{"compound": "Sn2Hf", "space_group": "Cmcm, No. 63", "method": "TM", "density of states within about 0.2 eV of the Fermi level [states/eV per atom]": 0.361}
{"compound": "Cu5Rh", "space_group": "P4/mmm, No. 123", "method": "PBEsol+SOC", "density of states within about 0.2 eV of the Fermi level [states/eV per atom]": 0.652}
{"compound": "AlIn4PSb4", "space_group": "R3m, No. 160", "method": "rMS-RPBEl", "density of states within about 0.2 eV of the Fermi level [states/eV per atom]": 0.037}
{"compound": "In2Au5Ag", "space_group": "I4/mmm, No. 139", "method": "HISS", "remark": "doubtful: it relaxed to a cell whose proportions differ from the given one's by over 8%", "density of states within about 0.2 eV of the Fermi level [states/eV per atom]": 0.256}
{"compound": "Pr2Cu2GeSn", "space_group": "P-6m2, No. 187", "method": "DFT (PBEsol)", "density of states within about 0.2 eV of the Fermi level [states/eV per atom]": 2.561, "spin polarisation near the Fermi level [%]": 92.57, "largest spin moment on one atom [μB]": 2.036}
{"compound": "Mn3HfP2", "space_group": "I4mm, No. 107", "method": "PBEsol+SOC", "density of states within about 0.2 eV of the Fermi level [states/eV per atom]": 0.595, "largest spin moment on one atom [μB]": 3.092, "largest orbital moment on one atom, in size [μB]": 0.034}
{"compound": "tetragonal yttrium dicarbide", "space_group": "I4/mmm, No. 139", "system": "uniaxially strained by +2% along [110], zero transverse strain", "method": "LDA+SOC", "density of states within about 0.2 eV of the Fermi level [states/eV per atom]": 0.266, "mean Fermi velocity [10⁵ m/s]": 9.031}
{"compound": "FeVSb", "space_group": "P63/mmc, No. 194", "system": "uniaxially strained by +3% along [1-100], zero transverse strain", "method": "MS-PBEl", "density of states within about 0.2 eV of the Fermi level [states/eV per atom]": 0.702}
{"compound": "In2S2Te", "space_group": "R3m, No. 160", "method": "rVV10", "density of states within about 0.2 eV of the Fermi level [states/eV per atom]": 0.287}
{"compound": "In4PdNi", "space_group": "P4/mmm, No. 123", "method": "r²SCAN+rVV10", "density of states within about 0.2 eV of the Fermi level [states/eV per atom]": 0.407}
{"compound": "AgTi4", "space_group": "I4/mmm", "system": "on the lattice of AgAl4", "method": "r2SCAN meta-GGA", "density of states within about 0.2 eV of the Fermi level [states/eV per atom]": 1.158}
{"compound": "In3Ti4", "space_group": "P6/mmm, No. 191", "method": "DFT-LDA", "density of states within about 0.2 eV of the Fermi level [states/eV per atom]": 0.531}
{"compound": "PdV2N", "space_group": "P63/mmc, No. 194", "method": "DFT (PBEsol)", "density of states within about 0.2 eV of the Fermi level [states/eV per atom]": 0.629, "shear modulus (Hill average) [GPa]": 110.1, "Young's modulus (Hill average) [GPa]": 286.3, "elastic constant C11 [GPa]": 407.2, "elastic constant C12 [GPa]": 151.9, "elastic constant C13 [GPa]": 153.4}
{"compound": "Ti2Zr3Al", "space_group": "P4/mmm, No. 123", "method": "WC", "density of states within about 0.2 eV of the Fermi level [states/eV per atom]": 1.329}
{"compound": "AgTl2AsTe2", "space_group": "I-4m2", "method": "HSE06 hybrid DFT", "density of states within about 0.2 eV of the Fermi level [states/eV per atom]": 0.034}
{"compound": "CaLu2AlO", "space_group": "P4/mmm", "system": "on the lattice of CaY2AlO", "method": "AM05", "density of states within about 0.2 eV of the Fermi level [states/eV per atom]": 0.487}
{"compound": "BiAl4Sb3", "space_group": "I4mm, No. 107", "method": "vdW-DF-cx", "density of states within about 0.2 eV of the Fermi level [states/eV per atom]": 0.197}
{"compound": "Ga2AuLa3", "space_group": "P4/mmm, No. 123", "system": "(001) in-plane biaxial strain of -1.5%", "method": "r²SCAN+rVV10", "density of states within about 0.2 eV of the Fermi level [states/eV per atom]": 0.804, "energy relative to the unstrained cell [meV/atom]": 1.298, "mean in-plane stress, positive in tension [GPa]": -0.682}
{"compound": "TaHfSe2Te2", "space_group": "P-3m1, No. 164", "method": "HSE06 hybrid DFT", "density of states within about 0.2 eV of the Fermi level [states/eV per atom]": 0.386}
{"compound": "CaPdCuGe2", "space_group": "I-4m2", "method": "WC", "density of states within about 0.2 eV of the Fermi level [states/eV per atom]": 0.460}
{"compound": "Zr3As", "space_group": "Pm-3n", "method": "DFT-LDA", "density of states within about 0.2 eV of the Fermi level [states/eV per atom]": 1.280, "shear modulus (Hill average) [GPa]": 39.12, "Young's modulus (Hill average) [GPa]": 106.0, "elastic constant C11 [GPa]": 229.6, "elastic constant C12 [GPa]": 68.50, "elastic constant C44 [GPa]": 23.02}
{"compound": "WC-type molybdenum monocarbide", "system": "(10-10) in-plane biaxial strain of +1%", "method": "DFT-LDA", "density of states within about 0.2 eV of the Fermi level [states/eV per atom]": 0.209, "mean Fermi velocity [10⁵ m/s]": 5.658, "energy relative to the unstrained cell [meV/atom]": 5.220, "mean in-plane stress, positive in tension [GPa]": 8.274}
{"compound": "PtAuWV", "space_group": "Pmmm, No. 47", "method": "HSE12s", "density of states within about 0.2 eV of the Fermi level [states/eV per atom]": 0.648, "mean Fermi velocity [10⁵ m/s]": 3.906}
{"compound": "Sc2CuO", "space_group": "R3m, No. 160", "method": "DFT (PBEsol)", "density of states within about 0.2 eV of the Fermi level [states/eV per atom]": 0.788, "mean Fermi velocity [10⁵ m/s]": 2.329, "shear modulus (Hill average) [GPa]": 45.44, "Young's modulus (Hill average) [GPa]": 120.8, "elastic constant C11 [GPa]": 179.4, "elastic constant C12 [GPa]": 86.85}
{"compound": "PdPtFe2", "space_group": "P4/mmm, No. 123", "system": "(001) in-plane biaxial strain of +0.8%", "method": "vdW-DF", "density of states within about 0.2 eV of the Fermi level [states/eV per atom]": 0.711, "mean Fermi velocity [10⁵ m/s]": 4.163, "spin polarisation near the Fermi level [%]": -58.08, "largest spin moment on one atom [μB]": 2.949}
{"compound": "Sr6AlFeO2", "space_group": "Fm-3m", "system": "-1% uniaxial strain along [111]", "method": "r2SCAN meta-GGA", "density of states within about 0.2 eV of the Fermi level [states/eV per atom]": 0.498, "spin polarisation near the Fermi level [%]": -54.78, "largest spin moment on one atom [μB]": 2.772}
{"compound": "Zn2AgCu", "space_group": "Fm-3m, No. 225", "system": "using the PdAgZn2 cell parameters", "method": "AM05", "density of states within about 0.2 eV of the Fermi level [states/eV per atom]": 0.241, "mean Fermi velocity [10⁵ m/s]": 14.04}
{"compound": "NiAuO2", "space_group": "R-3m, No. 166", "method": "BEEF-vdW", "density of states within about 0.2 eV of the Fermi level [states/eV per atom]": 0.496, "mean Fermi velocity [10⁵ m/s]": 2.539, "spin polarisation near the Fermi level [%]": 89.07, "largest spin moment on one atom [μB]": 0.885}
{"compound": "Pb4PBiO", "space_group": "I4mm, No. 107", "method": "HSE06 hybrid DFT", "density of states within about 0.2 eV of the Fermi level [states/eV per atom]": 0.119}
{"compound": "Ni2Co3Pd", "space_group": "P-6m2", "system": "-1% biaxial strain in the (11-20) plane", "method": "HISS", "remark": "doubtful: the cell isn't fully relaxed", "density of states within about 0.2 eV of the Fermi level [states/eV per atom]": 0.303, "spin polarisation near the Fermi level [%]": -20.38, "largest spin moment on one atom [μB]": 2.056, "energy relative to the unstrained cell [meV/atom]": -101.7, "mean in-plane stress, positive in tension [GPa]": 0.608}
{"compound": "HfYP2", "space_group": "R-3m, No. 166", "method": "WC", "density of states within about 0.2 eV of the Fermi level [states/eV per atom]": 0.359, "mean Fermi velocity [10⁵ m/s]": 6.732}
{"compound": "TiNbTa", "space_group": "Imma, No. 74", "method": "DFT (PBEsol)", "density of states within about 0.2 eV of the Fermi level [states/eV per atom]": 1.349, "shear modulus (Hill average) [GPa]": 41.19, "Young's modulus (Hill average) [GPa]": 114.3, "Poisson's ratio (Hill average)": 0.387, "longitudinal speed of sound in a polycrystal [km/s]": 4.655, "transverse speed of sound in a polycrystal [km/s]": 1.999}